Calculated properties

monoclinic ZrO2 (P21/c), Pt on Zr's site, charge +1, spin 1/2, about C1 symmetry, nucleus: Pt with 6 O at 1.93 to 2.10 Å, part of the defect, 1.93 Å from the atom with the most spin
functional: r2SCAN on HSE06 geometries
remark: transition-metal guests' couplings missed their lab check; the orbital term is left out, and may be large; in a test radical the isotropic part was over 25% off the all-electron value
axial hyperfine parameter b for platinum-195 (defined by A∥ = a + 2b): -137 MHz